Computed values

We ran LDA on the (001) cubic BaSi<sub>2</sub> surface (space group No. 212) (5.0 Å film) (remark: doubtful: it includes the strain energy of another functional's geometry) and found that its surface energy is 0.84 J/m².
When the (11-20) rhombohedral SrCaNF surface (space group No. 160) (7.2 Å film) is calculated with r2SCAN, the surface energy is 1.06 J/m².
We ran r2SCAN on the (10-10) rhombohedral SrNiCu<sub>2</sub> surface (space group No. 166) (5.9 Å film) and found that its surface energy is 1.40 J/m².
When the (110) monoclinic W<sub>6</sub>Mo surface (space group No. 12) (8.7 Å film) is calculated with PBEsol, the surface energy is 3.80 J/m².
We ran PBEsol on the (110) tetragonal NbAlC surface (space group No. 129) (11.1 Å film) and found that its surface energy is 1.43 J/m².
We ran r2SCAN on the (10-11) rhombohedral Ca<sub>4</sub>Se<sub>3</sub> surface (space group No. 166) (7.1 Å film) and found that its surface energy is 0.95 J/m².
We ran HSE06 on the (010) surface of Cu2O3 (space group Fdd2) (11.9 Å film) and found that its surface energy is 1.30 J/m².
When the (110) orthorhombic GaNbO<sub>4</sub> surface (space group No. 30) (8.5 Å film) is calculated with SevenNet-0 (machine-learned potential), the surface energy is 0.90 J/m².